Formula	Theory	Remark	Result
the gas-phase oxidative addition MoHCp(CO)2 + Si2H6 → MoH(SiH3)2Cp(CO)2	transition-state theory with Eckart tunneling on ωB97M-V//ωB97X-D3(BJ)	this method missed its lab check on rates; overstated, as the saddle lies below the reactants; may be far slower at low pressure	log₁₀[k_∞(100 °C)/(cm³ molec⁻¹ s⁻¹)] -11.0; log₁₀[k_∞(200 °C)/(cm³ molec⁻¹ s⁻¹)] -11.8; log₁₀[k_∞(300 °C)/(cm³ molec⁻¹ s⁻¹)] -12.3; log₁₀[k_∞(400 °C)/(cm³ molec⁻¹ s⁻¹)] -12.7
the gas-phase protolysis VOCl3 + N2H4 → VO(NH2NH)Cl2 + HCl	transition-state theory with Eckart tunneling on ωB97M-V//ωB97X-D3(BJ)	this method missed its lab check on rates; overstated, as the saddle lies below the reactants	log₁₀[k_∞(100 °C)/(cm³ molec⁻¹ s⁻¹)] -13.5; log₁₀[k_∞(200 °C)/(cm³ molec⁻¹ s⁻¹)] -13.9; log₁₀[k_∞(300 °C)/(cm³ molec⁻¹ s⁻¹)] -14.1; log₁₀[k_∞(400 °C)/(cm³ molec⁻¹ s⁻¹)] -14.3
protonolysis reaction SiCl2(NH2)2(g) + NH3(g) → SiCl(NH2)3(g) + HCl(g)	transition-state theory with Eckart tunneling on PW6B95-D3(BJ)//ωB97X-D3(BJ)	the same calculation in ωB97M-V missed its lab check on rates	log₁₀[k_∞(100 °C)/(cm³ molec⁻¹ s⁻¹)] -15.8; log₁₀[k_∞(200 °C)/(cm³ molec⁻¹ s⁻¹)] -15.4; log₁₀[k_∞(300 °C)/(cm³ molec⁻¹ s⁻¹)] -15.1; log₁₀[k_∞(400 °C)/(cm³ molec⁻¹ s⁻¹)] -14.9
protonolysis reaction MoO2Cl2(g) + HBr(g) → MoO2BrCl(g) + HCl(g)	transition-state theory with Eckart tunneling on CCSD(T)//ωB97X-D3(BJ)	the same calculation in ωB97M-V missed its lab check on rates; its basis overbinds saddles with such heavy atoms, so the barrier is probably too low	log₁₀[k_∞(100 °C)/(cm³ molec⁻¹ s⁻¹)] -20.4; log₁₀[k_∞(200 °C)/(cm³ molec⁻¹ s⁻¹)] -18.9; log₁₀[k_∞(300 °C)/(cm³ molec⁻¹ s⁻¹)] -17.9; log₁₀[k_∞(400 °C)/(cm³ molec⁻¹ s⁻¹)] -17.2
gas-phase oxygen transfer Rh(EtCp) + N2O → RhO(EtCp) + N2	transition-state theory with Eckart tunneling on PBE0-D3(BJ)//ωB97X-D3(BJ)	the same calculation in ωB97M-V missed its lab check on rates; needs a change of spin, so may be far slower; overstated, as the saddle lies below the reactants; a far lower saddle may exist	decadic logarithm of the infinite-pressure rate coefficient in cm³ s⁻¹ molecule⁻¹ for the triplet route at 100 °C -10.0; decadic logarithm of the infinite-pressure rate coefficient in cm³ s⁻¹ molecule⁻¹ for the triplet route at 200 °C -10.7; decadic logarithm of the infinite-pressure rate coefficient in cm³ s⁻¹ molecule⁻¹ for the triplet route at 300 °C -11.2; decadic logarithm of the infinite-pressure rate coefficient in cm³ s⁻¹ molecule⁻¹ for the triplet route at 400 °C -11.5
gas-phase ligand-exchange reaction MoO(CH3)2Cl2 + Al(CH3)3 → MoO(CH3)3Cl + Al(CH3)2Cl	transition-state theory with Eckart tunneling on ωB97M-V//ωB97X-D3(BJ) (ωB97X-V for some structures)	not checked against measurements; overstated, as the saddle lies below the reactants	log₁₀[k_∞(100 °C)/(cm³ molec⁻¹ s⁻¹)] -13.1; log₁₀[k_∞(200 °C)/(cm³ molec⁻¹ s⁻¹)] -13.7; log₁₀[k_∞(300 °C)/(cm³ molec⁻¹ s⁻¹)] -14.0; log₁₀[k_∞(400 °C)/(cm³ molec⁻¹ s⁻¹)] -14.3
protonolysis reaction SiH2FI(g) + HF(g) → SiH2F2(g) + HI(g)	transition-state theory with Eckart tunneling on ωB97M-V//ωB97X-D3(BJ)	this method missed its lab check on rates	log₁₀[k_∞(100 °C)/(cm³ molec⁻¹ s⁻¹)] -24.7; log₁₀[k_∞(200 °C)/(cm³ molec⁻¹ s⁻¹)] -22.2; log₁₀[k_∞(300 °C)/(cm³ molec⁻¹ s⁻¹)] -20.6; log₁₀[k_∞(400 °C)/(cm³ molec⁻¹ s⁻¹)] -19.4
protonolysis reaction GeCl2I2(g) + HI(g) → GeClI3(g) + HCl(g)	transition-state theory with Eckart tunneling on CCSD(T)//ωB97X-D3(BJ)	the same calculation in ωB97M-V missed its lab check on rates; its basis overbinds saddles with such heavy atoms, so the barrier is probably too low	log₁₀[k_∞(100 °C)/(cm³ molec⁻¹ s⁻¹)] -33.6; log₁₀[k_∞(200 °C)/(cm³ molec⁻¹ s⁻¹)] -29.4; log₁₀[k_∞(300 °C)/(cm³ molec⁻¹ s⁻¹)] -26.7; log₁₀[k_∞(400 °C)/(cm³ molec⁻¹ s⁻¹)] -24.7